DFT results

r²SCAN+rVV10 gives TiSnSe₄ [C2/m] an elastic stiffness C46 of -11.3 GPa.